First-principles data

HSE06 predicts that W2Nb2V3CrC6 (No. 6) (remark: doubtful: the cells may be in different spin or electronic states, so their differences needn't come from the stated change) has a mixing energy relative to WNbV2C3 and WNbCr2C3 in the R3m structure of 18.62 meV per atom.